DFT results

With r2SCAN, we obtain for monoclinic K2SnGeCl6 (space group Pm) a ⟨d⟩ from the K site to its 7 NNs of 3.315 angstrom.